Computed values

With r2SCAN+SOC, we obtain for the (110) surface plane of PdMoTa2 [P4/mmm] (film 11.4 angstroms in thickness) a work function of 4.6 eV.
Calculations on the (001) surface of MoNi3 [Pmmn] (4.4 Å film) with OFR2 yield a work function of 4.9 eV.
Calculations on a film with its surfaces parallel to the (001) planes of WTa2 (thickness t ≈ 10 Å) with HSE06 yield a work function of 4.0 eV.
With HSE06, we obtain for a film with its surfaces parallel to the (001) planes of AuPtHf2 (thickness ≈ 13 Å, indices referred to the ordered cell, Sc substituted for the outermost Hf) a work function of 2.8 eV.
With BLYP, we obtain for the (11-20) surface plane of Ag3Co4Ir [P3m1] (film 6.7 angstroms in thickness) a work function of 3.9 eV.
With r2SCAN+rVV10, we obtain for the (110) surface plane of Pt3Rb2S4 [Fmmm] (film 11.0 angstroms in thickness) a work function of 4.2 eV.
With PBEsol, we obtain for tungsten on the vanadium site in a sheet of PtVSe4 (on 1 of 6 sublattice sites) (remark: doubtful) a work function of 4.6 eV.
With PBEsol+SOC, we obtain for a film with its surfaces parallel to the (11-20) planes of IrLaAs2 (~10 Å thick, indexed on the ordered crystal's axes) a work function of 3.8 eV.
With MGGAC, we obtain for the (101) surface plane of Ni4CaSi2 [I4/mcm] (film 7.6 angstroms in thickness) a work function of 3.8 eV.
With mBEEF, we obtain for the (100) surface plane of SnPtRhSc [I-4m2] (film 8.4 angstroms in thickness) a work function of 4.1 eV.
Calculations on a film with its surfaces parallel to the (100) planes of CuHfSc (approx. thickness 8 Å, Au instead of the outermost Cu) with r2SCAN yield a work function of 3.5 eV.
With PBEsol, we obtain for the (010) surface plane of NiTiHfSi3 [Amm2] (film 5.6 angstroms in thickness) a work function of 4.4 eV.
Calculations on the (010) surface plane of barium monosilicide [Pnma] (film 8.1 angstroms in thickness) with r2SCAN yield a work function of 2.6 eV.
Calculations on the (100) surface of WRhNi6 [I4/mmm] (5.5 Å film) with LDA (remark: doubtful) yield a work function of 5.0 eV.
Calculations on the (100) surface plane of PtTiSi2 [Pmn2_1] (film 6.0 angstroms in thickness) with WC yield a work function of 4.6 eV.
Calculations on the (110) surface plane of InRuZrSc [P4mm] (film 4.5 angstroms in thickness) with r2SCAN (remark: doubtful) yield a work function of 3.9 eV.
With PBEsol, we obtain for the (010) surface plane of Mo2WTa [Imm2] (film 6.7 angstroms in thickness) a work function of 4.8 eV.
Calculations on the (001) surface of LiInF3 [P-1] (13.2 Å film) with EV93 yield a work function of 4.9 eV.
With HSE06, we obtain for the (010) surface plane of Ca2RhGeSn [C2/m] (film 8.8 angstroms in thickness) a work function of 3.3 eV.
Calculations on a sheet of Nb2RhS6 with rev-vdW-DF2 yield a work function of 6.2 eV.
With PBEsol, we obtain for the (010) surface plane of InAuSr [Pnma] (film 4.7 angstroms in thickness) a work function of 3.1 eV.
With HSE06, we obtain for the (010) surface of AgInZrTe3 [P21/m] (6.1 Å film) a work function of 5.0 eV.
With TASK, we obtain for the (10-11) surface plane of hexagonal close-packed nickel (film 5.6 angstroms in thickness) a work function of 4.5 eV. As measured, Ni (Fm-3m) has a work function of 5.01 eV (outgassed surface, photoelectric threshold).
With HSE06, we obtain for the (010) surface plane of RhIrW [P2_1/m] (film 4.3 angstroms in thickness) a work function of 5.1 eV.
With vdW-DF, we obtain for the (110) surface plane of Ga2NiCa [Cmcm] (film 7.4 angstroms in thickness) a work function of 3.7 eV.
With MS-PBEl, we obtain for the (100) surface plane of silver(II) sulphate [I-4] (film 8.8 angstroms in thickness) a work function of 7.1 eV.
Calculations on the (10-10) surface plane of Ga3Co2Ti3 [P-62m] (film 5.7 angstroms in thickness) with HSE06 yield a work function of 4.3 eV.
Calculations on the (11-20) surface plane of PtRu5 [P-6m2] (film 5.4 angstroms in thickness) with HSE06 yield a work function of 4.6 eV.
With LDA, we obtain for the (10-10) surface plane of AgTaS2 [P6_3/mmc] (film 14.2 angstroms in thickness) a work function of 4.7 eV.
Calculations on a (100) film of BaYb2NiO5 (about 7 Å thick, with Pt for the outermost Ni) with PBEsol (remark: doubtful) yield a work function of 3.8 eV.
Calculations on a film with its surfaces parallel to the (101) planes of SnV8 (~12 Å thick ({310} of the parent cubic lattice), outermost Sn replaced by Ge) with r2SCAN yield a work function of 3.6 eV.
With HSE12s, we obtain for the (100) surface of Ga7Al3 [C2/m] (22.2 Å film) (remark: doubtful) a work function of 4.1 eV.